[r2SCAN meta-GGA] BaCuFeS3 (C222_1): calculated density = 4.40 g/cm³, energy above the lowest-energy combination of other phases = -25 meV per atom, cohesive energy = 4.44 eV/atom